{"compound": "monoclinic hafnium oxide", "space_group": "P2₁/c", "system": "Al–F complex (Al_Hf–Fᵢ)", "method": "DFT-HSE06", "remark": "Al_Hf–F_i(0) can rearrange into a lower defect; Al_Hf–F_i can rearrange into a lower defect", "metastable (0/1−) CTL above the VBM [eV]": 2.36, "metastable (0/1−) CTL below the CBM [eV]": 3.33}
{"compound": "monoclinic ZrO2", "space_group": "P21/c", "system": "Cl on O's site next to Ta on Zr's site", "method": "DFT-HSE06", "metastable (1−/2−) CTL above the VBM [eV]": 4.99, "metastable (1−/2−) CTL below the CBM [eV]": 0.22}